Simulation summary

HfPd₂In (P4/mmm, no. 123) (+1.6% biaxial strain in (001), no Poisson relaxation) was studied in DFT-PBEsol, where its calculated E_g equals 0.00 eV. As measured, unstrained HfPd2In (Heusler, Fm-3m) has a band gap of 0 eV (a metal, no gap).
Within HSEsol, Pt₃Te₂ (R32, no. 155) is found to have a calculated E_g of 0.00 eV.
CaPtAl₂ (Cmcm, no. 63) (keeping the BaPtAl₂ lattice) was studied in PBEsol+U+SOC, where its calculated E_g equals 0.00 eV.
CdSnS (Cmcm) (at 1 GPa) was studied in optB88-vdW, where its calculated E_g equals 0.00 eV.
Within hybrid DFT (HSE06), SiO2 (P212121) (+2% biaxial strain in the (010) plane, other dimensions held) is found to have a calculated E_g of 7.45 eV. As measured, unstrained SiO2 (phase not stated) has a band gap of 9.0 eV (indirect).
C34H28N4 (C2/m) (at 6 GPa) was studied in r2SCAN+D3(BJ), where its calculated E_g equals 0.99 eV.
Within SCAN+rVV10, MgCdHg2Te4 (Pmm2) is found to have a calculated E_g of 0.39 eV.
Cu₂AlF₅ (Immm, no. 71) was studied in hybrid DFT (HSE06), where its calculated E_g equals 2.38 eV.
Within HSE06+D3, C₇H₄BrNO (P2₁, no. 4) (at a pressure of 1 GPa) is found to have a calculated E_g of 3.53 eV.
RhPt8 (I4/mmm) (-0.75% uniaxial strain along [001]) was studied in hybrid DFT (HSE06), where its calculated E_g equals 0.00 eV.
Within hybrid DFT (HSE06), CsRbNa₂Cd₂O₄ (C2, no. 5) ((001) biaxial strain, ε = +1.2%) is found to have a calculated E_g of 2.63 eV.
Within hybrid DFT (HSE06), Ca₂CrP₃ (P-1, no. 2) ((001) biaxial strain, ε = -2%) is found to have a calculated E_g of 0.00 eV.